Calculated properties

Compound	Theory	Remark	Thermodynamic threshold energy at 0 K [eV]
e + ZnCl(NH$_{2}$) → Cl + Zn(NH$_{2}$)+ + 2e (dissociative ionization, gas phase)	ωB97M-V//ωB97X-D3(BJ)	not checked against measurements	12.59
the gas-phase dissociative ionization e⁻ + InH2(OEt) → InH(OEt) + H⁺ + 2 e⁻	PBE0-D3(BJ)//ωB97X-D3(BJ)	not checked against measurements	16.44
gas-phase dissociative electron attachment e⁻ + ZnEtI → ZnI + C2H5⁻	B2GP-PLYP-D3(BJ)//ωB97X-D3(BJ)	not checked against measurements	3.09
e + RhBr(CO) → Br + Rh(CO)+ + 2e (dissociative ionization, gas phase)	ωB97M-V//ωB97X-D3(BJ)	not checked against measurements	10.37
gas-phase dissociative ionization e⁻ + HfCl2(OEt) → HfCl2⁺ + OEt + 2 e⁻	ωB97M-V//ωB97X-D3(BJ)	not checked against measurements; a structure keeps a stray imaginary mode	12.74
electron-impact production of S⁺ from gaseous InS with neutral In and 2 free electrons in the final state	PBE0-D3(BJ)//ωB97X-D3(BJ)	not checked against measurements	13.49
the gas-phase dissociative electron attachment e⁻ + GeMeI3 → GeMeI2⁻ + I	ωB97M-V//ωB97X-D3(BJ)	not checked against measurements	-0.61
gas-phase dissociative ionization e⁻ + SiMe(SH) → Si(SH) + CH3⁺ + 2 e⁻	B2GP-PLYP-D3(BJ)//ωB97X-D3(BJ)	not checked against measurements	12.77
dissociative ionization of gaseous TiH$_{2}$F by electron impact to give rearranged TiH$_{2}$⁺, neutral F and 2 outgoing electrons	B2GP-PLYP-D3(BJ)//ωB97X-D3(BJ)	not checked against measurements	13.14
e + FCO → O + CF+ + 2e (dissociative ionization, gas phase)	B2GP-PLYP-D3(BJ)//ωB97X-D3(BJ)	not checked against measurements	16.09
Br⁺ fragment ion production via e⁻ + MoCl$_{3}$Br$_{2}$ → MoCl$_{3}$Br + Br⁺ + 2e⁻ in the gas phase	B2GP-PLYP-D3(BJ)//ωB97X-D3(BJ)	not checked against measurements	13.19
gas-phase dissociative electron attachment e⁻ + SiMeEt → SiEt + CH3⁻	r2SCAN-D4//ωB97X-D3(BJ)	not checked against measurements	3.04
gas-phase ion-pair formation e⁻ + HfCp2F2 → HfCp2F⁺ + F⁻ + e⁻	PBE0-D3(BJ)//ωB97X-D3(BJ)	not checked against measurements	8.67
SiHFCl⁻ + F dissociation channel of electron attachment to an isolated SiHF$_{2}$Cl molecule	PBE0-D3(BJ)//ωB97X-D3(BJ)	not checked against measurements	4.60
electron-induced heterolytic cleavage FeF$_{2}$ → FeF⁺ + F⁻ in the gas phase	PBE0-D3(BJ)//ωB97X-D3(BJ)	not checked against measurements	10.62
gas-phase dissociative ionization e⁻ + BH2(SiMe3) → BH(SiMe3)⁺ + H + 2 e⁻	PBE0-D3(BJ)//ωB97X-D3(BJ)	not checked against measurements	11.07